First-principles data

Compound & Space group & System & Method & Remark & E_f [eV/atom] & measured \\
\hline
rhombohedral PbHgSe2 & R3m, No. 160 & two-dimensional structure, 1 monolayer & rev-vdW-DF2 & - & -0.08 & - \\
monoclinic PdAu2Ag & P2/m, No. 10 & - & GGA-PBEsol & - & -0.08 & - \\
tetragonal AgO & P42/mmc, No. 131 & - & GGA-PBE & doubtful: it includes the strain energy of another functional's geometry & -0.09 & AgO (P21/c): formation enthalpy -2.769 kcal/mol, or -0.06004 eV/atom (298 K) \\
orthorhombic PtNiGeSi & Pmc21, No. 26 & - & GGA-PBEsol & - & -0.52 & - \\